{"compound": "MnP-type NiSi", "system": "(001) slab, 13.8 Å film", "method": "DFT (PBEsol)", "density of states within about 0.2 eV of the Fermi level [states/eV per atom]": 0.385}